Calculated properties

At the r2SCAN+rVV10 level, a C atom (in C5H7CuO2; bonded to H and 2 C) of the adsorbed product of the step O-H* + Cu(acac)2 → O-Cu(acac)* + Hacac on (101) face of alpha-cristobalite SiO2 carrying 4.9 hydroxyls per square nanometre as single silanols (0.61 nm⁻² coverage) (remark: the product may have lower forms) shows a length of the C–H bond of 1.08 Å, a shortest C–C bond length of 1.39 Å, a max. C-C bond distance of 1.40 Å and a height relative to the topmost heavy atom of the surface before adsorption of 2.8 Å.
According to r2SCAN+rVV10, a C atom (in CH3; bonded to 3 H, and to Ge of the surface) of the adsorbed product of the step AlMe2(OiPr) → AlMe(OiPr)* + Me* on clean Ge(100)-p(2×2) with buckled dimers (0.78 nm⁻² coverage) (remark: the product may have lower forms) has a length of the C–H bond of 1.09 Å, an adsorbate–substrate bond distance d(C–Ge) of 1.97 Å and a height relative to the topmost heavy atom of the surface before adsorption of 1.4 Å.